First-principles data

formula  case  theory  remark  kinetic energy of the scattered Xe [eV]  final-to-initial energy ratio of scattered Xe [%]
bare Mo(110) surface  one impact of a neutral 25 eV Xe atom, normally incident on a substrate at 0 K, aimed 0.1 Å off the outermost molybdenum atom, along a line 0.10 Å from top-layer molybdenum and 1.47 Å from molybdenum 2.1 Å beneath the top  r²SCAN molecular dynamics  the total energy wasn't well conserved; one trajectory, not a mean  4.71  18.8